crystal; symmetry; system; theory; shortest Fe–O bond length, q = 0 [angstrom]; iron displacement from the lattice site in the 0 charge state [angstrom]; shortest Fe–O bond length, q = -1 [angstrom]; iron displacement from the lattice site in the -1 charge state [angstrom]
rhombohedral LiNbO₃; R3c; Fe(Li); DFT-HSE06; 2.04; 0.12; 2.06; 0.16